DFT results

Task: estimate the r2SCAN+rVV10 result for an As dangling-bond defect (Ga2In back-bonded) in the near-interface region of the Al2O3/In0.5Ga0.5As(110) stack (1.0 Å into the In0.5Ga0.5As from interface 1, the upper (110) face of In0.5Ga0.5As against Al2O3, total charge 0, reaction: among the atoms of As• + HF, a step that breaks As-H and forms As-H) (remark: one path at one site in one model; not checked against measurements).
Answer: final-state energy relative to the isolated neutral dangling bond and gas-phase HF -1.94 eV